Simulation summary

[transition-state theory on HSE06-D3(BJ)//r2SCAN+rVV10 with a ωB97M-V cluster correction] Si(100)-2×1 slab with one OH on every dimer atom on one side of the row and one H on every dimer atom on the other, reaction O-H* + O-AlMe(OiPr)* → (O)2Al(OiPr)* + CH4 (later ligand exchange; following O-H* + AlMe2(OiPr) → O-AlMe(OiPr)* + CH4; the grafted Al is bonded to one O and one OH of the surface), 1.18 nm² cell (remark: r2SCAN+rVV10 missed its lab check on barriers): decadic logarithm of the unimolecular rate constant in s⁻¹ for barrier crossing at 100 °C = 0.9, decadic logarithm of the unimolecular rate constant in s⁻¹ for barrier crossing at 200 °C = 3.4, decadic logarithm of the unimolecular rate constant in s⁻¹ for barrier crossing at 300 °C = 5.0, decadic logarithm of the unimolecular rate constant in s⁻¹ for barrier crossing at 400 °C = 6.2
[PBE0-D3(BJ)//ωB97X-D3(BJ)] the gas-phase abstraction Rh(EtCp)(CO)2 + H → Rh(cyclo[C(CHCH3)CHCHCHCH])(CO)2 + H2 (remark: the same calculation in ωB97M-V missed its lab check on transition metals' reaction enthalpies): ΔH of reaction at 298 K = -65.0 kJ/mol
[rev-vdW-DF2] Al(CH3)2Cl2* + NiCl* → Al(CH3)Cl2* + Ni(CH3)Cl* step on the (10-11) surface of Ni2Al3 with Al termination (remark: this method puts whole depositions too far uphill): reaction energy with each species adsorbed separately = -0.40 eV
[r2SCAN with HSE06 band edges] orthorhombic perovskite PZO in #55, vanadium dopant on a Pb site, on the 4h site with 8 O neighbours at a mean 2.73 Å (remark: less sure for a partly filled d or f shell; the host's gap is unsure; this method missed its lab check): (0/2-) charge transition level above the VBM = 3.52 eV, (0/2-) charge transition level below the CBM = 0.33 eV
[harmonic transition-state theory on RPBE//rev-vdW-DF2] reaction Ni(cyclo[CCHCHCHCH])* → Ni* + cyclo[CCHCHCHCH]* on Ni-terminated δ-Ni2Si(100) (axes b < a < c) (remark: an adsorbate's ring lies on the surface, and has nearly left its metal; the saddle has no imaginary mode on a rigid slab): base-10 logarithm of the forward reaction rate constant in s⁻¹ at 200 °C = 5.5, base-10 logarithm of the forward reaction rate constant in s⁻¹ at 300 °C = 6.7, base-10 logarithm of the forward reaction rate constant in s⁻¹ at 400 °C = 7.6
[r2SCAN meta-GGA] O vacancy transport along the (-101) twin in m-HfO2, charge 0 (remark: this method missed its lab check; not relaxed in its magnetic state): Em along [010] = 2.12 eV, lowest activation energy for migration along the boundary minus that in the bulk = -0.15 eV, migration barrier in the easiest direction minus the bulk's, plus the segregation energy = -0.32 eV
[DD-r2SCAN] bixbyite indium(III) oxide in #206, Os dopant on an In site, on the In site with 6 O neighbours at a mean 2.18 Å, net spin 2 μB at charge +3 and 3 μB at charge +2, in a metastable form at charge +3 (remark: from an extrapolated curve; such barriers missed their lab check, and real ones can be far lower): Eb,n (classical, CC diagram, q = +3 before capture) = 1.06 eV
[ωB97M-V/SMD//B3LYP-D4] reaction in water in which H2O2, acting with HF, oxidizes the Si–Ge bond of Si(GeH3)2(OH)-GeH3 (a molecular model of SiGe), 3 further explicit waters, etchant at 1 mol/L, its parts already together, multistep oxidation (remark: this method missed its lab check; a structure keeps a stray imaginary mode): electronic energy of the second transition state relative to the separated reactants (Ge-O forms, Si-Ge breaks, O-O breaks and 4 H transfers) = 46.4 kJ/mol
[LAK on r2SCAN geometries] amorphous In-Zn oxide (In:Zn = 5:1), Zn atom (bonded to 4 O at 1.92 to 2.19 Å), defect-free, quenched sample 4 (remark: such values missed their lab check; a learned potential made the glass): ⁶⁷Zn quadrupolar coupling constant C_Q = 40.7 MHz
[LAK on r2SCAN geometries] amorphous mixed oxide of indium, gallium and zinc in the atomic proportions 10:1:1, In atom (bonded to 5 O at 2.11 to 2.23 Å), defect-free, quenched sample 7 (remark: such values missed their lab check, which had only other elements; a learned potential made the glass): quadrupole coupling constant C_Q of ¹¹⁵In = 319 MHz
[collision-limit rate theory on ωB97M-V//ωB97X-D3(BJ)] gas-phase ligand-exchange reaction AlH(CH3)Cl + BH3 → AlH2Cl + BH2CH3 (remark: not checked against measurements; no saddle was found, and the real rate may be far lower; the pair may be trapped as a complex): log10 per-collision reaction probability (upper bound, 200 °C, high-pressure limit) = -0.1, log10 per-collision reaction probability (upper bound, 300 °C, high-pressure limit) = -0.1, log10 per-collision reaction probability (upper bound, 400 °C, high-pressure limit) = -0.1
[TASK on r2SCAN geometries] cadmium-doped 4H-SiC (P6_3mc) containing 3.0×10²¹ cm⁻³ of substitutional Cd_C (6.25% of that sublattice), periodic array of neutral dopants, site beside 4 Si (hexagonal), at the undoped r2SCAN lattice, site symmetry 3m, no spin-orbit coupling (remark: not checked against measurements; the structure may be peculiar to so small a cell; another form is close in energy, and other methods may prefer it; the conduction band edge is ill-defined): ΔEC on doping, lowest sublevel of the split edge = -2.699 eV, CB-edge spectral weight in the lowest split level = 13 %, doping-induced shift of the second-lowest level of the split conduction band edge = 0.297 eV, unfolding weight of the second CBM sublevel in order of increasing energy = 10 %, doping-induced conduction band edge shift ΔEc for the third split level from the bottom = 0.369 eV, SW of the third-lowest conduction-band-edge sublevel = 50 %
[harmonic transition-state theory on r2SCAN+rVV10//rev-vdW-DF2] Mo(NH3)(PF3)5(ad) → Mo(NH2)(PF3)5(ad) + H(ad) on β-Mo2N(001) (Mo/N-terminated) (remark: the same calculation in rev-vdW-DF2 missed its lab check on barriers): base-10 logarithm of the forward reaction rate constant in s⁻¹ at 200 °C = 7.9, base-10 logarithm of the forward reaction rate constant in s⁻¹ at 300 °C = 8.7, base-10 logarithm of the forward reaction rate constant in s⁻¹ at 400 °C = 9.3, log10 of the reverse reaction rate per site in s⁻¹ at unit coverages and 300 °C = -1.6
[r2SCAN meta-GGA] single oxygen vacancy near the interface between (100)-oriented orthorhombic HfO2 and the amorphous SiO2 beneath it, 5.8 Å into the orthorhombic HfO2 from interface 1, total charge 0, reaction: among the atoms of the O vacancy + H2, a step that breaks Hf-H and forms Hf-H and Hf-H (remark: one path at one site in one model; a more direct path may be much lower; a doubtful saddle; no saddle lies above both ends; not checked against measurements): activation energy for the reverse reaction, Ea,r = 0.86 eV
[HSE06 + one-dimensional multiphonon theory] wurtzite GaN in P63mc, Mn on Ga's site next to a vacancy of N, net spin 4 μB at charge +1 and 5 μB at charge 0, in a metastable form at charge +1 (remark: from an extrapolated curve; such values missed their lab check badly, and real capture can be far faster): direct multiphonon hole capture cross-section at 300 K, charge state 0 = 7.8e-17 cm², direct multiphonon hole capture cross-section at 150 K, charge state 0 = 9.7e-17 cm², direct multiphonon hole capture cross-section at 450 K, charge state 0 = 6.9e-17 cm², direct multiphonon rate coefficient for hole capture at T = 300 K into the defect with initial charge q = 0 = 7.8e-10 cm³/s, Ea(σp) near 300 K, q = 0 before capture = -0.01 eV
[GGA-PBEsol] Si replacing Cu at the Σ5 [001](210) symmetrical tilt boundary of fcc Cu, one Si atom per 0.14 nm² of boundary, pulled along its normal at 0 K with the lateral lattice held, 30-site bicrystal 3.6 Å across at its narrowest with boundaries 12 Å apart (remark: not checked against measurements; usually a few % past an instability): σ_ideal (peak normal tensile stress) = 19.1 GPa